compound & case & theory & remark & energy at reaction coordinate s = 0.16 Å with respect to the initial structure [meV per 4-atom cell] & energy at reaction coordinate s = 0.3 Å with respect to the initial structure [meV per 4-atom cell] & energy at reaction coordinate s = 0.47 Å with respect to the initial structure [meV per 4-atom cell] & energy at reaction coordinate s = 0.63 Å with respect to the initial structure [meV per 4-atom cell] & energy at reaction coordinate s = 0.78 Å with respect to the initial structure [meV per 4-atom cell] & energy at reaction coordinate s = 0.96 Å with respect to the initial structure [meV per 4-atom cell] \\
\hline
one monolayer of Si$_2$SeTe in the SnS structure type, oriented with Si,Se above and Si,Te below & whole-layer polarization reversal at constant lattice, s the path length counting all atoms & r2SCAN+rVV10 & not checked against measurements; the gap closes away from the polar form, so it's sensitive to the k-mesh & 65.0 & 190.9 & 287.1 & 330.2 & 346.7 & 289.2 \\